First-principles data

1. (100) Cs$_{2}$SnHg$_{2}$Te$_{4}$ surface in C2/m, 8.1 Å thin film: r2SCAN+rVV10 ionization potential (IP) 4.5 eV
2. Y$_{3}$PdAuAgIn$_{3}$ in P3, neutral N in an interstitial position, pure-element reservoirs, 27-atom supercell: PET-OMAD-S (machine-learned potential) formation enthalpy -0.1 eV
3. Nb$_{3}$Ru$_{5}$B$_{2}$ in P4/mbm, neutral O in an interstitial position, pure-element reservoirs, 40-atom supercell: BEEF-vdW (remark: doubtful: it includes the strain energy of another functional's geometry) formation enthalpy -0.3 eV
4. Zr$_{2}$Ta$_{3}$Si$_{4}$ in P2$_{1}$/c: r2SCAN+rVV10 DOS within ~0.4 eV of E$_{F}$ 0.332 states/eV per atom
5. MnGeSe$_{4}$ in P2/m, sheet, 1-layer-thick film: r2SCAN+rVV10 magnetic moment 0.5 μB/atom
6. Ni2CuAl3 in P4/mmm: PBEsol stiffness matrix element C33 203.0 GPa, stiffness matrix element C44 120.5 GPa, isotropic Poisson ratio (VRH) 0.306
7. Cs$_{2}$Pt$_{3}$Te$_{4}$ in Fmmm, neutral Cs vacancy, 36 atoms/cell: r²SCAN average outward displacement of the defect's nearest neighbors -0.082 Å, maximum atomic displacement in the host lattice 1.924 Å
8. KRbCd2F6 in Fm-3m: WC effective mass of electrons 0.44 m₀
9. TaMo2 in P4/mmm: HSE06 calculated E$_{g}$ 0.0 eV
10. CuSiO3 in Pmma: rev-vdW-DF2 (remark: not the ground state) largest local magnetic moment (spin contribution) 0.634 Bohr magnetons
11. SrCa$_{2}$In$_{4}$O$_{9}$ in R32: PBEsol (remark: doubtful: the cell and its end members may not have kept one structure) mixing energy relative to Sr$_{3}$In$_{4}$O$_{9}$ and Ca$_{3}$In$_{4}$O$_{9}$ in the R32 structure -2.300 meV per atom
12. ZrTiN$_{2}$ in P4mm: r²SCAN lattice parameter a 3.140 Å, c lattice constant 13.30 Å
13. BaRuIrGe2 in I-4m2, (100) surface, 8.5 Å film: r²SCAN (remark: doubtful: the gap is so narrow that the bands may be crossed or inverted) calculated E$_{g}$ 0.0 eV
14. MnGa$_{4}$ in Im-3m, Al at the Mn position, 1-in-8 replacement: PBEsol (remark: doubtful) net μ$_{spin}$ per cell 0.803 Bohr magnetons
15. (10-10) GdPdAl surface in P-62m, 12.4 Å thin film: HSE06 DOS within ~0.2 eV of E$_{F}$ 0.552 states/eV per atom, degree of spin polarisation around E$_{F}$ 16.59 %, largest local magnetic moment (spin contribution) 7.194 Bohr magnetons
16. SbAs$_{3}$Se$_{6}$ in Pmc2$_{1}$: SOGGA hole eff. mass (directional harmonic avg.) 0.565 m₀
17. Cd$_{6}$SSe$_{2}$Te$_{3}$ in Pmm2: GW (G0W0@r2SCAN) calculated maximum gap around the Fermi energy 1.304 eV, calculated HOMO-LUMO energy gap ΔE$_{HL}$ 1.304 eV
18. Co$_{5}$Al$_{6}$ in C2/m, Ga at the Al position (12-fold site), 1-in-18 replacement: r²SCAN ΔE$_{sub}$ 0.4 eV
19. ZrZnInAl in Pmmm, neutral In vacancy, pure-element reservoirs, 32-atom supercell: PBEsol formation enthalpy 1.5 eV
20. Cu$_{4}$Zn$_{8}$Sn in C2/m, Cd at the Zn position (14-fold site), 1-in-16 replacement: HISS DOS within ~0.4 eV of E$_{F}$ 0.239 states/eV per atom
21. CoAl$_{5}$ in I4/mcm, neutral Al vacancy (9-fold site), 24-site supercell, μ_Al at the Al-rich limit: HSE06 (remark: doubtful: it includes the strain energy of another functional's geometry) formation enthalpy 1.2 eV
22. In$_{3}$GaSe$_{4}$ in P3m1, Zn at the Ga position, 1-in-4 replacement: rev-vdW-DF2 (remark: doubtful: the moment doesn't fit the electron count, so bands are partly filled on this k-mesh) net μ$_{spin}$ per cell 0.552 Bohr magnetons, largest local magnetic moment (spin contribution) 0.029 Bohr magnetons
23. Cs2PtH4 in P42/mnm, (100) surface, 15.2 Å film: HSE06 ionization potential (IP) 4.9 eV
24. SrCu4As2 in P42/mnm, neutral As interstitial, 28-atom cell: r2SCAN+SOC DOS within ~0.4 eV of E$_{F}$ 0.262 states/eV per atom
25. (10-10) BaCu$_{2}$Al surface in R-3m, 12.3 Å thin film: r²SCAN mean nearest-neighbour distance 2.612 Å, height difference between the highest and lowest nuclei in the film 11.42 Å, smallest interatomic separation 2.375 Å
26. (110) KNaPdSe$_{2}$ surface in Cmc2$_{1}$, 14.3 Å thin film: BEEF-vdW (remark: doubtful: the gap is so narrow that the bands may be crossed or inverted) calculated E$_{g}$ 0.0 eV
27. (010) CaHOAt surface in C2/m, 10.4 Å thin film: LAK (remark: doubtful: it includes the strain energy of another functional's geometry) γ$_{surf}$ 0.4 J/m2
28. (010) BaSnBi$_{2}$ surface in Cmcm, 12.3 Å thin film: PBEsol DOS within ~0.2 eV of E$_{F}$ 0.397 states/eV per atom
29. (110) Al$_{2}$GeTe surface in I-42d, 14.8 Å thin film: r²SCAN E$_{vac}$ − E$_{CBM}$ 4.3 eV
30. (100) SrCu$_{2}$SiS$_{4}$ surface in I-42m, 6.1 Å thin film: r²SCAN ionization potential (IP) 5.0 eV
31. Mo$_{2}$SSe$_{2}$Te in P3m1, neutral S vacancy, pure-element reservoirs, 24-atom supercell: rev-vdW-DF2 formation enthalpy 3.7 eV
32. HSbS$_{2}$ in P-1, neutral Sb vacancy, pure-element reservoirs, 32-atom supercell: HSE06+D3(BJ) (remark: doubtful: it includes the strain energy of another functional's geometry) formation enthalpy 2.9 eV